Computed values

MACE-MPA-0 (machine-learned potential) run on Fe2O6Sr (P63/mcm), at the lattice parameters of SrRu2O6 finished: elastic tensor component C44 = 21.58 GPa, ν (Hill average) = 0.282, vL (polycrystal) = 4.838 km/s, aggregate shear-wave velocity VS = 2.665 km/s, Debye temperature (elastic) = 360.8 K
PET-OMat-S+D3(BJ) (machine-learned potential) run on CaPS3 (R-3) finished: elastic tensor component C44 = 11.09 GPa, ν (Hill average) = 0.253
optPBE-vdW run on CuInIrTi (F-43m) finished: elastic tensor component C44 = 57.08 GPa, ν (Hill average) = 0.416
GAM run on Ag2NaSe2Tl (P-3m1) finished: elastic tensor component C44 = 6.80 GPa, ν (Hill average) = 0.354, vL (polycrystal) = 2.426 km/s, aggregate shear-wave velocity VS = 1.153 km/s, Debye temperature (elastic) = 126.9 K
MACE-MPA-0 (machine-learned potential) run on CoPtCu5 (R3m) finished: elastic tensor component C44 = 49.21 GPa, ν (Hill average) = 0.326, vL (polycrystal) = 4.671 km/s, aggregate shear-wave velocity VS = 2.371 km/s, Debye temperature (elastic) = 340.0 K
MACE-MPA-0 (machine-learned potential) run on CaHMgP (P63mc) finished: elastic tensor component C44 = 41.19 GPa, ν (Hill average) = 0.238, vL (polycrystal) = 6.841 km/s, aggregate shear-wave velocity VS = 4.009 km/s, Debye temperature (elastic) = 500.0 K
MACE-MPA-0+D3(BJ) (machine-learned potential) run on ZnInPS (R3m) finished: elastic tensor component C44 = 24.20 GPa, ν (Hill average) = 0.328, vL (polycrystal) = 4.838 km/s, aggregate shear-wave velocity VS = 2.446 km/s, Debye temperature (elastic) = 288.2 K
BEEF-vdW run on Co2LiSi (Fm-3m), at the lattice parameters of Co2FeSi finished: elastic tensor component C44 = 96.42 GPa, largest on-site spin moment = 0.000 μ_B, ν (Hill average) = 0.189, vL (polycrystal) = 6.424 km/s, aggregate shear-wave velocity VS = 3.979 km/s, Debye temperature (elastic) = 584.2 K
HISS+SOC run on L12 ScIr3 (Pm-3m), at 2 GPa finished: elastic tensor component C44 = 205.6 GPa, ν (Hill average) = 0.281, vL (polycrystal) = 5.276 km/s, aggregate shear-wave velocity VS = 2.914 km/s, Debye temperature (elastic) = 394.7 K
MACE-MPA-0 (machine-learned potential) run on Hf2Ni3Cu3 (R32) finished: elastic tensor component C44 = 54.43 GPa, ν (Hill average) = 0.407, vL (polycrystal) = 4.172 km/s, aggregate shear-wave velocity VS = 1.649 km/s, Debye temperature (elastic) = 231.8 K
MACE-MPA-0 (machine-learned potential) run on Nb7Pt (I4/mmm) finished: elastic tensor component C44 = 38.99 GPa, ν (Hill average) = 0.392, vL (polycrystal) = 5.355 km/s, aggregate shear-wave velocity VS = 2.256 km/s, Debye temperature (elastic) = 291.1 K
DFT (LDA) run on B1 CNb finished: elastic tensor component C44 = 174.6 GPa, ν (Hill average) = 0.233, vL (polycrystal) = 8.877 km/s, aggregate shear-wave velocity VS = 5.240 km/s, Debye temperature (elastic) = 776.2 K [lab value: C44 = 150 GPa (rock salt, single crystal), Poisson's ratio = 0.21 (fcc), Debye temperature = 740 K (NaCl type, from elastic constants)]